hafnium zirconate (Pc), Co incorporated on the Hf sublattice, polar orthorhombic phase, Hf/Zr in alternating (001) planes, q = +1, S = 1, approx. C1 symmetry by r²SCAN on HSE06 geometries (remark: a lower, rearranged state exists; the ground state is unsure) → combined contribution of all cobalt atoms to the net spin magnetisation 0.97 electrons, combined contribution of all hafnium atoms to the net spin magnetisation -0.01 electrons, combined contribution of all oxygen atoms to the net spin magnetisation 1.04 electrons, combined contribution of all zirconium atoms to the net spin magnetisation 0.00 electrons